r²SCAN+rVV10 with HSE06 band edges run on cubic HfO₂(110) grown on AlGaN₂(100) [wurtzite (11-20)], lattice match 2 finished: band offset VBM(HfO₂) − VBM(AlGaN₂) = -1.53 eV, band offset CBM(HfO₂) − CBM(AlGaN₂) = -0.485 eV
DFT-r2SCAN run on GeNbTe₆ (space group Pm, monoclinic) finished: volumetric mass density = 6.50 g cm⁻³, formation energy ΔEcp relative to the most competing phases = 134 meV per atom, E_coh = 3.11 eV per atom, DOS at EF = 0.37 per eV per atom
r²SCAN+rVV10 run on Cu(111) on PrCuS₂(001) (remark: this method failed a lab check: work of separation) finished: work per unit area to separate the interface into two free surfaces = 1.31 J/m2
r²SCAN+rVV10 with HSE06 band edges run on Cu(100)/KHoS₂(101̄1) contact (remark: this method failed a lab check: a barrier's change between two metals on one substrate; 4f levels left out) finished: Schottky barrier height for electrons = 0.715 eV, Schottky barrier height for holes = 2.47 eV
HSE06 with spin–orbit coupling run on GaSb/AlₓGa₁₋ₓSb (x = 0.25) heterostructure, (001) orientation, at the in-plane lattice constant of GaSb finished: band offset CBM(Al₀.₂₅Ga₀.₇₅Sb) − CBM(GaSb) = 0.178 eV, band offset VBM(GaSb) − VBM(Al₀.₂₅Ga₀.₇₅Sb) = 0.112 eV, calculated Eg(GaSb) = 0.589 eV, calculated Eg(Al₀.₂₅Ga₀.₇₅Sb) = 0.880 eV
r²SCAN+rVV10 with HSE06 band edges run on P4/mmm TaRu(101) on R3c LiNbO3(11-20) (remark: this method failed a lab check: a barrier's change between two metals on one substrate) finished: Schottky barrier height for electrons = 0.950 eV, Schottky barrier height for holes = 4.09 eV
r²SCAN+rVV10 with HSE06 band edges run on Cu(110)/Tm₂O₃(110) contact (remark: this method failed a lab check: a barrier's change between two metals on one substrate; 4f levels left out) finished: Schottky barrier height for electrons = 1.97 eV, Schottky barrier height for holes = 3.67 eV
r²SCAN+rVV10 run on Ag(001)/Zr-terminated orthorhombic perovskite-structured CaZrO₃(010) stack finished: separation between the metal and substrate slabs = 2.21 angstrom
r²SCAN+rVV10 with HSE06 band edges run on Im-3m W(110) on I41/amd HfSiO4(101) (remark: this method failed a lab check: a barrier's change between two metals on one substrate) finished: Schottky barrier height for electrons = 3.01 eV, Schottky barrier height for holes = 4.28 eV
r²SCAN+rVV10 run on PtTe₂(0001) on Cu(110) finished: work per unit area to separate the interface into two free surfaces = 1.54 J/m2, minimum distance across the interface d_min = 2.58 angstrom, interfacial contact potential = -0.0414 eV
r²SCAN+rVV10 run on Pm(0001) on Mg(0001) finished: work per unit area to separate the interface into two free surfaces = 1.74 J/m2, minimum distance across the interface d_min = 3.24 angstrom, interfacial contact potential = -0.539 eV
r²SCAN+rVV10 run on TiN(100) on tetragonal BaTiO₃(100) (remark: this method failed a lab check: work of separation) finished: work per unit area to separate the interface into two free surfaces = 1.66 J/m2